Computed values

compound	symmetry	system	functional	theoretical energy gap [eV]	expt.
W6Ir5Pt	#25	at 5 GPa	PW91	0.00	-
rutile GeO2	P42/mnm	-1% uniaxial strain along [001]	DFT-PBE	1.04	unstrained GeO2 (rutile, P42/mnm): band gap = 4.68 eV